First-principles data

L12 Al₃Sc, Si_{Sc}; r²SCAN (remark: not checked against measurements); lowest eigenvalue of the elastic dipole tensor (positive for lattice expansion) -1.1 eV; intermediate eigenvalue of the elastic dipole tensor (positive for lattice expansion) -0.5 eV; P1 (elastic dipole principal values ordered P1 ≥ P2 ≥ P3, positive for dilatation of the crystal) -0.5 eV
loss of I from Al(CH₃CH(CH₂)CH₃)3I* to form Al(CH₃CH(CH₂)CH₃)3* + I* on the Al-terminated (110) facet of γ-phase TiAl; harmonic transition-state theory on rev-vdW-DF2 (remark: this method missed its lab check on barriers); decadic logarithm of the forward rate coefficient in s⁻¹ at 200 °C 10.2; decadic logarithm of the forward rate coefficient in s⁻¹ at 300 °C 10.7; decadic logarithm of the forward rate coefficient in s⁻¹ at 400 °C 11.1; log10 of the reverse rate coefficient in s⁻¹ per surface site at 300 °C, for unit coverages of the reacting species 11.8